InGa5S6, 2D slab by SCAN (remark: doubtful: it includes the strain energy of another functional's geometry) -> alloy formation energy referenced to the corresponding InS and GaS sheets 9.335 meV per atom
In2GaS3, 2D slab by LDA (remark: doubtful: the cell and its end members may not have kept one structure) -> alloy formation energy referenced to the corresponding InS and GaS sheets 6.442 meV per atom
InGaS2, 2D slab by PBEsol (remark: doubtful: the cell and its end members may not have kept one structure) -> alloy formation energy referenced to the corresponding InS and GaS sheets 9.675 meV per atom